First-principles data

formula & symmetry & case & theory & remark & result \\
\hline
CBrN & Pmmn & under an applied pressure of 2 GPa & rVV10 & - & volume 18.8 Å³ per atom \\
Gd3KNa2S6 & C2/m & - & PBEsol & - & volume 23.8 Å³ per atom \\
WFe4 & I4/mmm & - & PET-OMat-S (machine-learned potential) & - & G_H 77.51 GPa; Young's modulus (Voigt–Reuss–Hill average) 204.8 GPa; c11 247.3 GPa; c12 157.5 GPa; c13 162.1 GPa; c33 263.5 GPa \\
Ti6AuPd & Pm-3 & - & SCAN+rVV10 & - & mean density of states in a window of roughly ±0.2 eV centred on E_F 1.104 states/eV per atom \\
ZrTe & Fm-3m & - & RPA@r2SCAN & - & E_form -0.65 eV atom⁻¹ \\
ScIn2AlN4 & Cmmm & -2% uniaxial strain along [001] & r2SCAN & - & strain-induced change in total energy 5.076 meV per atom; uniaxial stress (+ tensile, − compressive) -7.087 GPa \\
C4F12P2 & P-1 & under an applied pressure of 1 GPa & r2SCAN+D3(BJ) & - & longest center-to-vertex distance in the P coordination polyhedron 1.910 Å; volume strain ε_V -7.434 % \\
CoPt3O6 & Cmmm & under an applied pressure of 8 GPa & r2SCANh & not the ground state & volume 10.7 Å³ per atom \\